Computed values

Q: What does PBEsol give for CrTi₂Te₄ (C2/m, no. 12) (parallel spin alignment)?
A: The highest spin magnetic moment among all atomic sites is 2.878 μ_B, the electronic DOS in a window of about ±0.4 eV centered on the Fermi energy is 0.724 states/eV per atom and the spin polarization around the Fermi energy is 13.16 %.

Q: What does r2SCAN give for TiSn₂S₆ (P3̄1m, no. 162)?
A: The theoretical minimum direct energy gap is 0.574 eV.

Task: estimate the rVV10 result for Zr3Rh2Ga4 (P-6) (at 8 GPa).
Answer: volume per atom 16.8 Å³/atom

Task: estimate the PET-MAD-S 1.6 (machine-learned potential) result for Sr₄AuZn₃ (Pmm2, no. 25) ((001) plane strained biaxially by -1%).
Answer: volume per atom 30.6 Å³/atom